How well do first-principles methods describe Be13Sb (Fm-3c)?

Density: measured: 3 g/cm³ (NaZn13 type, directly measured density) | calculated: r2SCAN+rVV10 2.94 g/cm³; DFT (r2SCAN) 2.93 g/cm³